DFT results

At the PET-MAD (a learned potential) level, O2 on an initially clean cobalt (0001) face shows an O2 dissociation barrier of 0.00 eV and an energy of dissociative adsorption of O2 of -8.02 eV.
According to PET-MAD (a learned potential), O2 on (0001)-oriented technetium strained by -4.8%, with an oxygen adlayer of 3/4 monolayer has an O2 dissociation barrier of 0.00 eV and an energy of dissociative adsorption of O2 of -7.45 eV.
According to PET-MAD (a learned potential), O2 on a monolayer of Rh on Ir(111), with oxygen at 1/4 ML has an O2 dissociation barrier of 0.00 eV and an energy of dissociative adsorption of O2 of -4.84 eV.
According to the mean of r2SCAN and BEEF-vdW, O2 on Ti(0001) at an oxygen coverage of 3/4 ML has an O2 dissociation barrier of 0.00 eV, an energy of dissociative adsorption of O2 of -9.38 eV and an electron work function prior to the arrival of O2 of 4.86 eV.
At the BEEF-vdW (VASP) level, O2 on (0001)-oriented osmium strained by -2%, with an oxygen adlayer of 3/4 monolayer shows an O2 dissociation barrier of 1.1 eV, an energy of dissociative adsorption of O2 of -1.57 eV and an electron work function prior to the arrival of O2 of 6.39 eV.
At the HSE06 (our DFT code) level, O2 on (111)-oriented rhodium strained by -2%, with an oxygen adlayer of 1/2 monolayer shows an O2 dissociation barrier of 1.2 eV, an energy of dissociative adsorption of O2 of -1.09 eV and an electron work function prior to the arrival of O2 of 6.64 eV.
At the HSE06 (VASP) level, O2 on Be(0001) at an oxygen coverage of 1/2 ML shows an O2 dissociation barrier of 0.00 eV, an energy of dissociative adsorption of O2 of -12.2 eV and an electron work function prior to the arrival of O2 of 3.52 eV.
At the the mean of r2SCAN and BEEF-vdW level, O2 on Al(111) with 3/8 ML of preadsorbed O away from the pair shows an O2 dissociation barrier of 0.00 eV, an energy of dissociative adsorption of O2 of -9.72 eV and an electron work function prior to the arrival of O2 of 4.12 eV.
According to BEEF-vdW (Quantum ESPRESSO), O2 on a clean Au monolayer on Ta(110) under +8% strain has an O2 dissociation barrier of 0.28 eV, an energy of dissociative adsorption of O2 of -3.44 eV and an electron work function prior to the arrival of O2 of 4.43 eV.
At the r2SCAN (our DFT code) level, O2 on Sc(0001) at an oxygen coverage of 1/2 ML shows an O2 dissociation barrier of 0.00 eV, an energy of dissociative adsorption of O2 of -13.6 eV and an electron work function prior to the arrival of O2 of 3.25 eV.
At the BEEF-vdW (Quantum ESPRESSO) level, O2 on a Ru monolayer on Pt(111) with 1/4 ML of preadsorbed O shows an O2 dissociation barrier of 0.00 eV, an energy of dissociative adsorption of O2 of -4.75 eV and an electron work function prior to the arrival of O2 of 5.52 eV.
At the PET-MAD (a learned potential) level, O2 on a Rh monolayer on Pt(111) with 1/2 ML of preadsorbed O shows an O2 dissociation barrier of 0.00 eV and an energy of dissociative adsorption of O2 of -4.95 eV.
At the PET-MAD (a learned potential) level, O2 on an adsorbate-free zinc monolayer supported on the copper (111) surface shows an O2 dissociation barrier of 0.00 eV and an energy of dissociative adsorption of O2 of -5.50 eV.
According to HSE06 (our DFT code, layers: 4), O2 on (110)-oriented niobium strained by -2%, with an oxygen adlayer of 1/2 monolayer has an O2 dissociation barrier of 0.07 eV, an energy of dissociative adsorption of O2 of -8.27 eV and an electron work function prior to the arrival of O2 of 5.08 eV.
According to r2SCAN (VASP), O2 on Ru(0001) at -3% strain, with oxygen at 3/4 ML has an O2 dissociation barrier of 0.86 eV, an energy of dissociative adsorption of O2 of -2.34 eV and an electron work function prior to the arrival of O2 of 6.44 eV.
According to PET-MAD (a learned potential), O2 on monolayer platinum supported on palladium (111) at an oxygen coverage of 3/8 monolayer (oxygen placed next to the pair) has an O2 dissociation barrier of 0.11 eV and an energy of dissociative adsorption of O2 of -1.29 eV.
At the the mean of r2SCAN and BEEF-vdW level, O2 on (0001)-oriented rhenium strained by -4.8%, with an oxygen adlayer of 1/2 monolayer shows an O2 dissociation barrier of 0.29 eV, an energy of dissociative adsorption of O2 of -5.36 eV and an electron work function prior to the arrival of O2 of 5.95 eV.
At the PET-MAD (a learned potential) level, O2 on a clean Zn monolayer on Co(0001) under +2.6% strain shows an O2 dissociation barrier of 0.00 eV and an energy of dissociative adsorption of O2 of -5.19 eV.
At the PET-MAD (a learned potential) level, O2 on an adsorbate-free platinum monolayer supported on the niobium (110) surface shows an O2 dissociation barrier of 0.00 eV and an energy of dissociative adsorption of O2 of -2.94 eV.
At the PET-MAD (a learned potential) level, O2 on Zr(0001), with oxygen at 3/4 ML shows an O2 dissociation barrier of 0.00 eV and an energy of dissociative adsorption of O2 of -13.1 eV.
According to PET-MAD (a learned potential), O2 on an adsorbate-free palladium monolayer supported on the rhenium (0001) surface has an O2 dissociation barrier of 0.00 eV and an energy of dissociative adsorption of O2 of -3.31 eV.
According to HSE06 (VASP), O2 on Ni(111) with 3/8 ML of preadsorbed O away from the pair has an O2 dissociation barrier of 0.37 eV, an energy of dissociative adsorption of O2 of -0.0108 eV and an electron work function prior to the arrival of O2 of 6.53 eV.
At the PET-MAD (a learned potential) level, O2 on an adsorbate-free copper monolayer supported on the iridium (111) surface shows an O2 dissociation barrier of 0.00 eV and an energy of dissociative adsorption of O2 of -5.60 eV.
At the PET-MAD (a learned potential) level, O2 on an Os monolayer on Cu(111) under +8% strain with 3/4 ML of preadsorbed O shows an O2 dissociation barrier of 0.00 eV and an energy of dissociative adsorption of O2 of -5.36 eV.